First-principles data

| Compound | Space group | Case | Functional | Remark | Result |
|---|---|---|---|---|---|
| TiSi2 | Fddd | randomly placed Ti atoms on Si sites, 11.9 per 100 lattice sites, or 18% of the Si sites | DFT (PBEsol) | a cell changed shape, which a film might not allow | shortest Ti–Ti distance 2.50 angstrom; shortest Ti–Si distance 2.44 angstrom; shortest Si–Si distance 2.38 angstrom |
| Al3Ti | I4/mmm | randomly placed Ti atoms on Al sites, D022 structure, 6.2 per 100 lattice sites, or 8% of the Al sites | DFT (PBEsol) | - | shortest Ti–Ti distance 2.68 angstrom; shortest Ti–Al distance 2.65 angstrom; shortest Al–Al distance 2.68 angstrom |